1. antipolar Pbca-Hf0.5Zr0.5O2 with 18.8% of the host cations replaced by gadolinium and 4.69% of the oxygen sites left vacant to compensate, zero stress, one Hf13Zr13Gd6O61 special quasirandom structure (SQS): r²SCAN+rVV10 (remark: the antipolar phase is strongly distorted; a more distorted form of the stress-free antipolar phase is lower) ECN(O) 3.4, mean bond length around O 2.156 Å
2. polar Pca2₁ phase of Hf0.5Zr0.5O2 with 3.12 cat.% Sr and compensating vacancies on 1.56% of O sites, film orientation (001), +2% biaxial strain, Zr16Hf15SrO63 simulation cell, one quasi-random structure: r²SCAN+rVV10 ECN(O) 3.3, mean bond length around O 2.148 Å
3. monoclinic P21/c Hf0.5Zr0.5O2 doped with 6.25% Ge on the cation sites, +3% biaxial strain relative to the polar phase's (001) plane, lowest-energy orientation for this phase, one Hf15Zr15Ge2O64 SQS cell: r²SCAN+rVV10 ECN(O) 3.2, mean bond length around O 2.115 Å
4. P42/nmc-phase Hf0.5Zr0.5O2 whose cation sites are 12.5% Ga and whose O sites are 3.12% vacant, the vacancies compensating the dopant, -2% biaxial strain relative to the polar phase's (111) plane, lowest-energy orientation for this phase, one Hf14Zr14Ga4O62 SQS cell: r²SCAN+rVV10 (remark: the tetragonal cell is distorted, and is tetragonal only on average) ECN(O) 3.2, mean bond length around O 2.102 Å
5. monoclinic P21/c Hf0.5Zr0.5O2 doped with 3.12% C on the cation sites, zero stress, one Zr16Hf15CO64 special quasirandom structure (SQS): r²SCAN+rVV10 ECN(O) 3.3, mean bond length around O 2.091 Å
6. polar Pca2₁ phase of Hf0.5Zr0.5O2 with 6.25 cat.% Gd and compensating vacancies on 1.56% of O sites, -1% biaxial strain relative to the polar phase's (111) plane, lowest-energy orientation for this phase, one Hf15Zr15Gd2O63 SQS cell: r²SCAN+rVV10 ECN(O) 3.4, mean bond length around O 2.134 Å
7. Gd-doped m-Hf0.5Zr0.5O2 (P21/c), 12.5 cat% Gd, with 3.12% compensating O vacancies, zero stress, one Hf14Zr14Gd4O62 special quasirandom structure (SQS): r²SCAN+rVV10 ECN(O) 3.4, mean bond length around O 2.142 Å
8. tetragonal (P42/nmc) Hf0.5Zr0.5O2 with B on 6.25% of the cation sites and compensating vacancies on 1.56% of the O sites, stress-free, one quasi-random Hf15Zr15B2O63 cell: r²SCAN+rVV10 (remark: the tetragonal cell is distorted, and is tetragonal only on average) ECN(O) 3.1, mean bond length around O 2.062 Å
9. tetragonal (P42/nmc) Hf0.5Zr0.5O2 with Al on 12.5% of the cation sites and compensating vacancies on 3.12% of the O sites, clamped to the polar phase's (111) plane at +2% biaxial strain, in its own lowest orientation, one quasi-random Hf14Zr14Al4O62 cell: r²SCAN+rVV10 (remark: the tetragonal cell is distorted, and is tetragonal only on average) ECN(O) 3.0, mean bond length around O 2.086 Å
10. Hf0.5Zr0.5O2:Si (polar orthorhombic, Pca2_1) with Si on 3.12% of cation sites and 1.56% of O sites vacant, the vacancies uncompensated, zero stress, one Zr16Hf15SiO63 special quasirandom structure (SQS): r²SCAN+rVV10 ECN(O) 3.3, mean bond length around O 2.124 Å
11. antipolar Pbca phase of HfO2 with La and Nb substituted on 3.12% and 3.12% of the cation sites, respectively, zero stress, one Hf30LaNbO64 special quasirandom structure (SQS): r²SCAN+rVV10 ECN(O) 3.4, mean bond length around O 2.132 Å
12. polar Pca2₁ phase of Hf0.5Zr0.5O2 with 3.12 cat.% Ca and compensating vacancies on 1.56% of O sites, film orientation (001), +3% biaxial strain, Zr16Hf15CaO63 simulation cell, one quasi-random structure: r²SCAN+rVV10 ECN(O) 3.2, mean bond length around O 2.150 Å
13. tetragonal P42/nmc Hf0.5Zr0.5O2 with Ge substituting 3.12% of the cations, zero stress, one Zr16Hf15GeO64 special quasirandom structure (SQS): r²SCAN+rVV10 ECN(O) 3.2, mean bond length around O 2.123 Å
14. 12.5 cat.% La + 6.25 cat.% Ti co-doped tetragonal HfO2 (P42/nmc) with compensating O vacancies on 3.12% of O sites, zero stress, one Hf26La4Ti2O62 special quasirandom structure (SQS): r²SCAN+rVV10 (remark: the tetragonal cell is distorted, and is tetragonal only on average) ECN(O) 3.2, mean bond length around O 2.136 Å
15. monoclinic (P21/c) HfO2 with Si on 3.12% of the cation sites and Ti on 3.12% of the cation sites, stress-free, one quasi-random Hf30SiTiO64 cell: r²SCAN+rVV10 ECN(O) 3.3, mean bond length around O 2.099 Å
16. polar Pca2₁ phase of Hf0.5Zr0.5O2 with 6.25 cat.% La and compensating vacancies on 1.56% of O sites, film orientation (001), -2% biaxial strain, Hf15Zr15La2O63 simulation cell, one quasi-random structure: r²SCAN+rVV10 ECN(O) 3.3, mean bond length around O 2.125 Å